DFT results

Bi3O4Br2 in Cmmm
functional: r2SCAN+rVV10
density: 8.54 g/cm³
energy above competing phases: 68 meV/atom
cohesive energy: 3.63 eV/atom

MgGa2Se4 in I-4, No. 82
functional: r2SCAN+D3
density: 4.55 g/cm³
energy above competing phases: -7 meV/atom

CuCo2O4 in I41/amd
functional: r²SCAN
density: 6.35 g/cm³
energy above competing phases: -22 meV/atom
cohesive energy: 4.72 eV/atom

ordered Zr0.75Ti0.25Ni3 in P-6m2, No. 187
functional: r²SCAN
density: 8.54 g/cm³
energy above competing phases: 8 meV/atom
cohesive energy: 5.29 eV/atom
states at Fermi level: 0.17 per eV per atom

Fe4Co3Al in R-3m
functional: GGA-PBE
density: 7.68 g/cm³
energy above competing phases: 34 meV/atom
cohesive energy: 4.94 eV/atom
states at Fermi level: 0.43 per eV per atom

L10 CrPd in P4/mmm, No. 123
functional: GGA-PBE
density: 9.14 g/cm³
energy above competing phases: 35 meV/atom
cohesive energy: 3.94 eV/atom
states at Fermi level: 1.08 per eV per atom

KVMoO6 in Cm
functional: r2SCAN+rVV10
density: 3.66 g/cm³
energy above competing phases: 16 meV/atom
cohesive energy: 5.58 eV/atom

KMn4AsSe3 in Amm2, No. 38
functional: r2SCAN+rVV10
density: 4.01 g/cm³
energy above competing phases: 46 meV/atom
cohesive energy: 3.75 eV/atom

Ge9As2Te9 in R3m, No. 160
functional: r2SCAN+rVV10
density: 5.88 g/cm³
energy above competing phases: 16 meV/atom
cohesive energy: 3.31 eV/atom
states at Fermi level: 0.05 per eV per atom

BaTe2O6 in Cmcm
functional: GGA-PBE
density: 5.86 g/cm³
cohesive energy: 4.33 eV/atom

Rb5(ClO4)Cl4 in C2/m, No. 12
functional: r2SCAN+rVV10
density: 3.30 g/cm³
energy above competing phases: 36 meV/atom
cohesive energy: 3.19 eV/atom

YTa2N2 in R-3m
functional: r²SCAN
density: 11.77 g/cm³
energy above competing phases: 80 meV/atom
cohesive energy: 7.25 eV/atom
states at Fermi level: 0.31 per eV per atom

K3Pd2F12 in P-4m2, No. 115
functional: r²SCAN
density: 3.33 g/cm³
energy above competing phases: 22 meV/atom
cohesive energy: 3.31 eV/atom
states at Fermi level: 0.71 per eV per atom

MgOsSi in Fdd2, No. 43
functional: r²SCAN
density: 9.63 g/cm³
cohesive energy: 4.96 eV/atom

CaYV2O6 in P1, No. 1
functional: r2SCAN+U
density: 4.92 g/cm³

BaAlSi in P-6m2
functional: r²SCAN
density: 3.82 g/cm³
energy above competing phases: -35 meV/atom
states at Fermi level: 0.47 per eV per atom

Li2PdH6 in Fm-3m
functional: r²SCAN
density: 2.82 g/cm³
energy above competing phases: 44 meV/atom

MnSnF4 in I41md
functional: r²SCAN
density: 4.37 g/cm³
energy above competing phases: 102 meV/atom
cohesive energy: 4.21 eV/atom

NiV2Br6 in P-31m, No. 162
functional: r²SCAN
density: 4.49 g/cm³
energy above competing phases: -1 meV/atom
cohesive energy: 3.54 eV/atom

BaCoIO6 in C2/m, No. 12
functional: r2SCAN+U
density: 5.44 g/cm³
energy above competing phases: 190 meV/atom

PtC6Bi2 in R-3m, No. 166
functional: r2SCAN+rVV10
density: 7.67 g/cm³
energy above competing phases: 80 meV/atom
cohesive energy: 6.40 eV/atom
states at Fermi level: 0.26 per eV per atom

AlHTe in Fdd2, No. 43
functional: r²SCAN
density: 3.30 g/cm³
cohesive energy: 2.99 eV/atom

Mg5V4O9 in Immm, No. 71
functional: r²SCAN
density: 4.52 g/cm³
energy above competing phases: 23 meV/atom
cohesive energy: 5.56 eV/atom

Na2BaSiO4 in I-42m, No. 121
functional: r²SCAN
density: 4.07 g/cm³
energy above competing phases: 32 meV/atom
cohesive energy: 5.20 eV/atom